DFT results

BiAsTe3 (space group P21/m), neutral Te monovacancy, tellurium-rich environment by r2SCAN+rVV10 -> formation energy E_f 1.18 eV
Li3BiTe3 (space group R-3), neutral Te monovacancy, tellurium-rich environment by r2SCAN+rVV10 -> formation energy E_f 1.99 eV